First-principles data

α-cristobalite SiO2(101) with 4.9 single silanols per nm², Si atom (in C6H18SbSi2Sn; bonded to 3 C and Sb; one of 2 alike) of the adsorbed product of the step O-SnCl* + Sb(SiMe3)3 → O-Sn(Sb(SiMe3)2)* + SiMe3Cl (earlier: SnCl2 binds at O-H and loses Cl as HCl), coverage 0.61 per nm² by r²SCAN ΔSCF on r²SCAN+rVV10 geometries (remark: not checked against measurements; the product may have lower forms) => initial-state part of the Si 2p3/2 shift (relative to Si bonded to 3 C and Sb in gaseous Sb(SiMe3)3) 0.33 eV